First-principles data

Compound & Symmetry & Case & Theory & Lowest Γ-point phonon frequency excluding acoustic modes (imaginary reported as negative) [cm-1] \\
\hline
C$_{10}$H$_{4}$Cl$_{5}$NO$_{2}$S & No. 2 & -3% [001] uniaxial strain & rVV10 & 35.05 \\